Simulation summary

With ωB97M-V//ωB97X-D3(BJ), we obtain for the product complex of the gas-phase reaction Al(CH3CH(CH3)O)(CH3)2 + SiH3OH → Al(OSiH3)(CH3)2 + CH3CH(CH3)OH (singlet; second reactant: a molecular model of a lone silanol, in its smallest model; surface modeled: silica) (remark: not checked against measurements) an enthalpy at 298 K relative to the separated reactants of -118.7 kJ/mol.

Calculations on an intermediate of the gas-phase silylation Pt(MeCp)(CH3)3 + SiH2Cl2 → Pt(SiHCl2)(MeCp)(CH3)2 + CH4 (singlet state, reacting bonds present: old Pt–C and new Pt–Si only) with PBE0-D3(BJ)//ωB97X-D3(BJ) (remark: not checked against measurements) yield an enthalpy at 298 K relative to the separated reactants of 80.9 kJ/mol.

Calculations on an intermediate complex in the gas-phase insertion reaction of MoOCl₃ with SiH₂ forming MoO(SiH₂Cl)Cl₂ (doublet, with both the old and the new bonds) with r2SCAN-D4//ωB97X-D3(BJ) (remark: not checked against measurements) yield an enthalpy at 298 K relative to the separated reactants of -231.0 kJ/mol.

With PBE0-D3(BJ)//ωB97X-D3(BJ), we obtain for the reactant complex of the gas-phase oxidative addition Ir(C2H4)(acac) + NH3 → IrH(C2H4)(acac)(NH2) (singlet; acac: acetylacetonate) (remark: not checked against measurements) an enthalpy at 298 K relative to the separated reactants of -181.8 kJ/mol.

Calculations on the product complex of the gas-phase ligand exchange Ni(acac)2 + AlCl3 → Ni(acac)Cl + Al(acac)Cl2 (triplet; acac: acetylacetonate) with r2SCAN-D4//ωB97X-D3(BJ) (remark: not checked against measurements; a ground state's spin is unsure) yield an enthalpy at 298 K relative to the separated reactants of -190.6 kJ/mol.

With ωB97M-V//ωB97X-D3(BJ), we obtain for the complex between the products GaF₂I and HF of the gas-phase GaF₃ + HI protolysis (S = 0) (remark: not checked against measurements) an enthalpy at 298 K relative to the separated reactants of -96.4 kJ/mol.

With PW6B95-D3(BJ)//ωB97X-D3(BJ), we obtain for an intermediate minimum on the potential energy surface for the gas-phase ligand exchange Ni(CH₂CHCH₂)₂ + AlCl₃ → Ni(CH₂CHCH₂)Cl + Al(CH₂CHCH₂)Cl₂ (2S+1 = 1, both reactant-side and product-side bonds present) (remark: not checked against measurements) an enthalpy at 298 K relative to the separated reactants of -111.3 kJ/mol.

Calculations on the reactant complex of the gas-phase reaction Mo(cyclo[CH2CHCHCHCHCHCH])(CO)2 + C6H5OH → MoH(cyclo[CH2CHCHCHCHCHCH])(OC6H5)(CO)2 (singlet; second reactant: a molecular model of a phenolic hydroxyl; surface modeled: an oxidised carbon mask, or a resist) with ωB97M-V//ωB97X-D3(BJ) (remark: not checked against measurements) yield an enthalpy at 298 K relative to the separated reactants of -79.0 kJ/mol.

Calculations on the reactant complex of the gas-phase ligand exchange TaBr5 + AlH(CH3)2 → TaHBr4 + Al(CH3)2Br (singlet) with ωB97M-V//ωB97X-D3(BJ) (remark: not checked against measurements) yield an enthalpy at 298 K relative to the separated reactants of -71.5 kJ/mol.

With PBE0-D3(BJ)//ωB97X-D3(BJ), we obtain for the reactant adduct in the vapor-phase ligand-exchange step ZrCl₄ + Zn(C₂H₅)₂ → Zr(C₂H₅)Cl₃ + Zn(C₂H₅)Cl (S = 0) (remark: not checked against measurements) an enthalpy at 298 K relative to the separated reactants of -26.3 kJ/mol.

Calculations on the reactant complex of the gas-phase reaction Ru(chd)(CO)2 + Si(OH)2(OSiH3)2 → RuH(OSi(OH)(OSiH3)2)(chd)(CO)2 (singlet; second reactant: a molecular model of a geminal silanol; surface modeled: silica; chd: 1,3-cyclohexadiene) with PBE0-D3(BJ)//ωB97X-D3(BJ) (remark: not checked against measurements) yield an enthalpy at 298 K relative to the separated reactants of -129.8 kJ/mol.

Calculations on the pre-reaction complex for the gas-phase abstraction reaction Ta(CH₃)₃Cl₂ + H → Ta(CH₃)₃Cl + HCl (spin multiplicity 2) with r2SCAN-D4//ωB97X-D3(BJ) (remark: not checked against measurements; strong spin-orbit coupling is left out) yield an enthalpy at 298 K relative to the separated reactants of -14.2 kJ/mol.

With r2SCAN-D4//ωB97X-D3(BJ), we obtain for the reactant complex (RC) of the protolysis AlH(CH₃)₂(g) + CH₃OH(g) → Al(CH₃O)(CH₃)₂(g) + H₂(g) (S = 0) (remark: not checked against measurements) an enthalpy at 298 K relative to the separated reactants of -85.3 kJ/mol.

Calculations on the reactant complex of the gas-phase reaction Si(CH3)3(N(CH3)2) + SiH3OH → Si(CH3)3(OSiH3) + HN(CH3)2 (singlet; second reactant: a molecular model of a lone silanol, in its smallest model; surface modeled: silica) with PBE0-D3(BJ)//ωB97X-D3(BJ) (remark: not checked against measurements) yield an enthalpy at 298 K relative to the separated reactants of -40.4 kJ/mol.

With PW6B95-D3(BJ)//ωB97X-D3(BJ) (ωB97X-V for some structures), we obtain for the product complex for the gas-phase ligand-exchange reaction MoCl₅ + AlH₃ → MoHCl₄ + AlH₂Cl (spin multiplicity 2) (remark: not checked against measurements) an enthalpy at 298 K relative to the separated reactants of -255.9 kJ/mol.

Calculations on the reactant complex of the gas-phase reaction Zr(N(CH3)2)4 + SiH3NHSiH3 → Zr(N(SiH3)2)(N(CH3)2)3 + HN(CH3)2 (singlet; second reactant: a molecular model of an imide bridge; surface modeled: silicon nitride) with r2SCAN-D4//ωB97X-D3(BJ) (remark: not checked against measurements) yield an enthalpy at 298 K relative to the separated reactants of -32.6 kJ/mol.

Calculations on the reactant complex for gas-phase abstraction from AlH(CH₃)₂ by CH₃ to give AlH(CH₂)(CH₃) and CH₄ (spin multiplicity 2) with PBE0-D3(BJ)//ωB97X-D3(BJ) (remark: not checked against measurements) yield an enthalpy at 298 K relative to the separated reactants of -29.2 kJ/mol.

With r2SCAN-D4//ωB97X-D3(BJ), we obtain for the pre-reactive complex for the silylation reaction NbF₅ + SiH₂Cl₂ → Nb(SiHCl₂)F₄ + HF in the gas phase (S = 0) (remark: not checked against measurements) an enthalpy at 298 K relative to the separated reactants of -23.1 kJ/mol.

Calculations on the product complex for MoO₂Br₂ + SiH(NH₂)₃ → MoH(O)₂Br + SiBr(NH₂)₃ in the gas phase (singlet; second reactant: a molecular model of a hydride on nitride; surface modeled: silicon nitride) with r2SCAN-D4//ωB97X-D3(BJ) (remark: not checked against measurements) yield an enthalpy at 298 K relative to the separated reactants of -67.6 kJ/mol.

With PBE0-D3(BJ)//ωB97X-D3(BJ), we obtain for an intermediate minimum on the potential energy surface for the gas-phase ligand exchange In(CH₃)₃ + Al(CH₃)₂Cl → In(CH₃)₂Cl + Al(CH₃)₃ (2S+1 = 1, both reactant-side and product-side bonds present) (remark: not checked against measurements) an enthalpy at 298 K relative to the separated reactants of -85.3 kJ/mol.

Calculations on the reactant complex of the gas-phase oxidative addition Rh(acac) + N2H4 → Rh(acac)(NH2)2 (triplet; acac: acetylacetonate) with PW6B95-D3(BJ)//ωB97X-D3(BJ) (remark: not checked against measurements; a ground state's spin is unsure) yield an enthalpy at 298 K relative to the separated reactants of -116.6 kJ/mol.

With r2SCAN-D4//ωB97X-D3(BJ), we obtain for the reactant complex of the gas-phase insertion Pt(MeCp)(CH3)3 + SiH2 → Pt(SiH2CH3)(MeCp)(CH3)2 (singlet) (remark: not checked against measurements) an enthalpy at 298 K relative to the separated reactants of -38.7 kJ/mol.

With PW6B95-D3(BJ)//ωB97X-D3(BJ), we obtain for the reactant complex for gas-phase abstraction from IrCl₃ by SiH₃ to give IrCl₂ and SiH₃Cl (total spin 3/2) (remark: not checked against measurements; strong spin-orbit coupling is left out) an enthalpy at 298 K relative to the separated reactants of -207.6 kJ/mol.

With r2SCAN-D4//ωB97X-D3(BJ), we obtain for the product complex for MoCl₅ + SiH(OSiH₃)₃ → MoHCl₄ + SiCl(OSiH₃)₃ in the gas phase (doublet; second reactant: a molecular model of a hydride; surface modeled: silica) (remark: not checked against measurements) an enthalpy at 298 K relative to the separated reactants of -59.6 kJ/mol.